Computed values

The H_i defect in rock salt PbS was studied in hybrid DFT (HSE06), where its nearest-neighbour distance d_NN of H (neighbour: S), charge +1 equals 1.36 Å and its nearest-neighbour distance d_NN of H (neighbour: Pb), charge -1 equals 2.25 Å.